At the LAK level, an isolated sheet of Sn3S4Se2 (R3) (3-layer slab) (remark: doubtful) shows an electron affinity (EA) of 4.80 eV.

According to PBEsol, a N-on-O substitution (NO) in Cs3IrO4 (I4/mmm) (on 1 of 16 sublattice sites) has a total spin magnetic moment of the cell of 5 μ_B and a highest spin magnetic moment among all atomic sites of 0.742 μ_B.

According to PBEsol, Ta substituting for Zr (site 2 of 2) in D024 ZrPt3 (P63/mmc) (1 in 8) has a N(E) within ~0.4 eV of EF of 0.267 states/eV per atom.

According to PBEsol, a slab model of the (010) surface of Sc3RhGaAl2Sn2 (thickness ≈ 12 Å, indexed as {10-10} in the underlying hexagonal cell, Hf substituted for the outermost Sc) has a WF of 3.90 eV.